Calculated properties

We ran RPBE on r2SCAN geometries on Ir on Ru's site in RuSi [Pm-3m] (rich limits set by the pure elements or spontaneous vacancies, ignoring other compounds) (remark: not checked against measurements) and found that its solution energy (Ru-rich, Ir from bulk Ir) is -0.27 eV and its solution energy (Si-rich, Ir from bulk Ir) is -0.74 eV.
We ran rev-vdW-DF2//r2SCAN+rVV10 on the removal of one surface atom as SiI2(g) on I-adsorbed Si(100) (θ = 6.8 I/nm², clean starting surface: p(2×2), buckled dimers) (lateral cell area of 1.18 nm²) (remark: not checked against measurements; an upper bound) and found that its removal energy (at the easiest site found, with any ligands taken from the surface) is 4.49 eV.
We ran r²SCAN on Al,W-codoped polar orthorhombic Hf0.5Zr0.5O2 (Pca2₁) with 6.25% Al and 3.12% W on the cation sites (cell relaxed to zero stress, single Zr15Hf14Al2WO64 SQS, lowest-energy polarization inversion path found with no imposed uniformity, 32 f.u.) (remark: not checked against measurements; may be too low; the saddle is unconfirmed) and found that its switching barrier is 10.4 meV per formula unit.
When Ir in place of one Pd atom in the top plane of the Pd(100) surface is calculated with rev-vdW-DF2 (remark: this method missed its lab check on pure metals), the substitution energy (Ir taken from solid Ir, Pd returned to solid Pd) is 0.90 eV and the segregation energy (from the like site 3.9 Å deep, negative if this site is favored) is 0.58 eV.
When the Cu-C pair (Cu on Mo's site and interstitial C) in Mo [Im-3m] (108-site supercell, 2.10 Å apart, sharing 4 host neighbours, C beside 5 Mo) is calculated with r²SCAN, the change in the relaxation volume on pairing is 0.4 Å³, the largest displacement of a host atom is 0.36 Å, the Bader charge of Cu is -0.16 e, the shortest Cu-Mo distance is 2.77 Å, the displacement of Cu off the lattice site is 0.06 Å and the Bader charge of C is -1.40 e.
When WOF4 on Si-terminated tetragonal WSi2(112) with 14.5 preadsorbed Si atoms/nm² (simulation cell of 1.24 nm² in the surface plane) is calculated with RPBE//rev-vdW-DF2 (remark: the same calculation in rev-vdW-DF2 missed its lab check on clean surfaces; an adsorbed state may be short-lived; the search may have missed a lower arrangement of the layer), the adsorption energy (negative if bound) is -0.05 eV and the change in adsorption energy from the clean surface (positive if weaker) is -0.03 eV.
We ran TASK on r2SCAN geometries on MgZnO2 (Pmc2₁) containing 6.6×10²⁰ cm⁻³ Cl dopants on O sites (Cl occupancy of 1.56% of the O sites) (ordered alloy, periodic array of neutral dopants, site beside 2 Mg and 2 Zn, at the undoped r2SCAN lattice, site symmetry m, no spin-orbit coupling) (remark: the same calculation in HSE06 missed its lab check; another form is close in energy, and other methods may prefer it) and found that its rise of the absorption edge (undoped host with as many electrons in rigid bands) is 0.695 eV, its optical effective mass (undoped host with as many electrons in rigid bands) is 0.459 m_e and its unscreened plasma energy (undoped host with as many electrons in rigid bands) is 1.41 eV.
When the reaction Ru(Cp)* → Ru* + (Cp)* on Al-terminated RuAl(100) precovered with 7.4 Al per nm² (simulation cell of 1.07 nm² in the surface plane) is calculated with r2SCAN+rVV10//rev-vdW-DF2 (remark: the same calculation in rev-vdW-DF2 missed its lab check on clean surfaces' barriers; DFT didn't follow the whole path), the activation barrier from the adsorbed reactant is 2.42 eV and the reverse activation barrier from the separately adsorbed products is 0.43 eV.